Computed values

At the LDA level, Zr5C4O [Immm] shows a formation energy of -1.47 eV/atom.